{"compound": "amorphous Ga2O3", "system": "O atom (bonded to 3 Ga; 3.09 Å from the defect) at an O vacancy (charge +2; the missing O was bonded to 3 Ga; nearest metals Ga at 2.4 Å, Ga at 2.5 Å, Ga at 2.7 Å, Ga at 3.1 Å and Ga at 3.7 Å)", "method": "DFT (r2SCAN)", "remark": "not checked against measurements; a learned potential made the glass; includes a lasting rearrangement of the glass; without the cell's charged background, about 0.2 eV higher per unit of positive charge; with the core hole its sign may differ", "O 1s binding energy shift in the initial-state approximation, relative to the O mean in the pristine film [eV]": 0.58, "defect-induced initial-state shift in the O 1s binding energy of the same atom [eV]": 0.11}
{"compound": "amorphous Sc2O3", "system": "one H2 molecule, at one cell's lowest site, centred 2.01 Å from the nearest atom of the undisturbed glass, closest contact H to O 1.98 Å", "method": "rev-vdW-DF2 on r2SCAN+rVV10 geometries", "remark": "not checked against measurements; a learned potential made the glass; for the intact gas, which may also react with the glass", "binding energy of the dissolved species in the host (free gas as zero, negative if bound) [eV]": 0.50}
{"compound": "(100) slab in vacuum with 6 cation layers cleaved from bulk α-PbO2-type GeO2 (space group Pbcn)", "system": "hkl in the 4.3 × 5.3 × 4.8 Å cell setting, 1 H2O/25 Å² adsorbed on each face", "method": "r2SCAN on r2SCAN+rVV10 geometries", "remark": "not checked against measurements", "total energy minus the energies of bulk rutile (P42/mnm) and isolated H2O at 0 K [meV per cation]": 244.7, "bulk transformation energy from rutile (P42/mnm) to the polymorph from which the slab was cut [meV per cation]": 108.8}
{"compound": "amorphous indium-zinc oxide (1:3 In:Zn)", "system": "H atom (of a hydroxyl; nearest O at 0.973 and 1.92 Å; its O has In at 2.10 Å (which has 6 O), In at 2.20 Å (5 O), In at 2.32 Å (6 O)) at interstitial H (charge +1; as a hydroxyl; nearest metals Zn at 2.3 Å, In at 2.5 Å, In at 2.5 Å, In at 2.7 Å and In at 2.8 Å)", "method": "DFT (r2SCAN)", "remark": "such values missed their lab check, which had only other elements; a learned potential made the glass", "²H quadrupolar coupling constant (C_Q) [MHz]": 0.269, "quadrupolar asymmetry": 0.08}
{"compound": "a parallel bilayer of GeI2 in AbC BcA stacking", "system": "sites lettered from the bottom, anions in capitals", "method": "HSE06 on r2SCAN+rVV10 geometries", "remark": "not checked against measurements", "E_VBM relative to the top-surface vacuum level, at k = Γ + 0.24(K − Γ) [eV]": -6.237, "fraction of the VBM probability density in layer 1 from the bottom [%]": 50, "fraction of the VBM probability density in layer 2 from the bottom [%]": 50, "E_CBM at Γ w.r.t. the vacuum above the top surface [eV]": -3.533, "fraction of the CBM state localized on layer 1 from the bottom [%]": 50, "fraction of the CBM state localized on layer 2 from the bottom [%]": 50}
{"compound": "[Sr(C4H4O6)(H2O)6](aq)", "system": "dodecahedral, singlet, ligand bound by 2 carboxyl O, protonated at alcohol O ×2; ligand, in any protonation state: L-tartrate", "method": "B3LYP-D4/C-PCM with no outer waters", "strontium–carboxyl oxygen bond length [Å]": 2.593, "shortest Sr–O(aqua) bond length [Å]": 2.613, "Sr–H2O bond length (max) [Å]": 2.652}
{"compound": "centrosymmetric orthorhombic Pbcn HfO2 with Ca on 3.12% of the cation sites, O vacancies compensating the dopants on 1.56% of the O sites and uncompensated O vacancies on 3.12% of the O sites", "system": "σ = 0, single SQS configuration, Hf31CaO61", "method": "r2SCAN+rVV10", "mean atomic charge of Ca from Bader analysis [e]": 1.58, "mean atomic charge of Hf from Bader analysis [e]": 2.65, "mean atomic charge of O from Bader analysis [e]": -1.37}
{"compound": "Si(001)-(2×1) with SB steps lacking rebonded edge atoms and H passivation away from the reaction site", "system": "reaction Si3H8(g) → SiH(SiH3)2* + H* (dissociative adsorption) at two neighbouring atoms of a step's edge (bare Si and bare Si), 4.73 nm² supercell", "method": "transition-state theory on rev-vdW-DF2//r2SCAN+rVV10", "remark": "r2SCAN+rVV10 missed its lab check on barriers; a spin crossing wasn't calculated; its electronic state is in doubt", "log10 r (r in s⁻¹ per free site), from the gas phase at 1 Torr and 400 °C": 2.1, "log10 r (r in s⁻¹ per free site), from the gas phase at 1 Torr and 600 °C": 2.1, "log10 r (r in s⁻¹ per free site), from the gas phase at 1 Torr and 800 °C": 2.2, "log10 r (r in s⁻¹ per free site), from the gas phase at 1 Torr and 1000 °C": 2.3, "log10[k(400 °C)/s⁻¹], starting from the adsorbed state": 10.4, "log10[k(600 °C)/s⁻¹], starting from the adsorbed state": 11.0}